Computed values

amorphous HfO2 with 6.7 OH per nm², reaction Hf(NMe2)4 → HfC8H24N4(H)* (in which the surface's O-H bond parts, with what it took from the surface in brackets; Hf(NMe2)4 = tetrakis(dimethylamido)hafnium) at a full inhibitor layer of (dimethylamino)dimethyl(3,3,3-trifluoropropyl)silane (bound by SiMe2(C2H4CF3)(NMe2) + H* → SiC5H10F3* + C2H7N; 1.7 per nm²), less one molecule per cell,, 1.19 nm² cell | ωB97M-V//r²SCAN+rVV10 (remark: not checked against measurements; a product has no bond to the surface, and might desorb; one patch of a glass that a learned potential made) | reaction energy (from the separated reactants to the adsorbed products) -1.26 eV
bare tungsten(110), reaction [C6H6N]* + HfCp2Me2 → Me* + [C6H6N]Hf(C5H5)2Me* (HfCp2Me2 = bis(cyclopentadienyl)dimethylhafnium) at a full inhibitor layer of aniline (bound by aniline → C6H6N* + ½ H2; 2.7 per nm²), in-plane cell area 1.48 nm² | r²SCAN+rVV10 (remark: not checked against measurements) | reaction energy (from the separated reactants to the adsorbed products) -1.10 eV
bare TiN(100) surface, reaction Mo(cht)(CO)3 → C10H7MoO3* + H* (by C-H scission, on the surface's metal atoms; Mo(cht)(CO)3 = tricarbonyl(cycloheptatriene)molybdenum) at a full inhibitor layer of acetylacetone (enol) (bound by Hacac → C5H7O2* + ½ H2; 3.4 per nm²), in-plane cell area 1.78 nm² | rev-vdW-DF2//r²SCAN+rVV10 (remark: not checked against measurements; from a constrained structure, not a true saddle; its electronic state is in doubt) | activation barrier (from the adsorbed state) 5.11 eV
amorphous SiO2 with 4.1 OH per nm², reaction O-[C4H12NSi]* + Mo(NMe2)4 → O-Mo(NMe2)3* + [C4H12NSi]NMe2 (Mo(NMe2)4 = tetrakis(dimethylamido)molybdenum) at a full inhibitor layer of bis(dimethylamino)dimethylsilane (bound by SiMe2(NMe2)2 + H* → SiC4H12N* + C2H7N; 2.1 per nm²), 1.45 nm² cell, gas at 10 Pa | transition-state theory on rev-vdW-DF2//r²SCAN+rVV10 (remark: not checked against measurements; from a constrained structure, not a true saddle; one patch of a glass that a learned potential made; the slab has a lower form; with estimated vibrations) | log10 of the rate constant of the reaction from the adsorbed state in s⁻¹ (250 °C) -19.4
bare copper(111), reaction [C6H5N]H* + Al(iBu)3 → [C6H5N]Al(iBu)2* + isobutane (Al(iBu)3 = triisobutylaluminium) at a full inhibitor layer of aniline (bound by aniline → C6H6N* + ½ H2; 5.4 per nm²), less one molecule per cell,, 1.48 nm² supercell, gas pressure 10 Pa | transition-state theory on r²SCAN+rVV10 (remark: not checked against measurements; a lower path may exist; from a constrained structure, not a true saddle; the final products' energy is unknown; with estimated vibrations) | log10 of the net rate per site in s⁻¹, ignoring competing reactions (150 °C) -30.1 | log10 of the net rate per site in s⁻¹, ignoring competing reactions (250 °C) -24.8 | log10 of the net rate per site in s⁻¹, ignoring competing reactions (350 °C) -21.2
bare ruthenium(0001), reaction Ru(EtCp)2 → C14H17Ru* + H* (by C-H scission; Ru(EtCp)2 = bis(ethylcyclopentadienyl)ruthenium) at a full inhibitor layer of hexanethiol (bound by HexSH → C6H13S* + ½ H2; 5.7 per nm²), less one molecule per cell,, 1.57 nm² supercell, gas pressure 10 Pa | transition-state theory on optB88-vdW//r²SCAN+rVV10 (remark: not checked against measurements; with estimated vibrations) | log10 of the rate constant of the reaction from the adsorbed state in s⁻¹ (250 °C) -2.5
amorphous Al2O3 slab terminated by 7.2 F per nm², reaction Hf(NEtMe)4 → Hf(NEtMe)3* + NEtMe* (Hf(NEtMe)4 = tetrakis(ethylmethylamido)hafnium), in-plane cell area 2.22 nm² | rev-vdW-DF2//r²SCAN+rVV10 (remark: r2SCAN+rVV10 missed its lab check on barriers; includes a rearrangement of the surface; one patch of a glass that a learned potential made; the slab has a lower form) | activation barrier (from the adsorbed state) 0.84 eV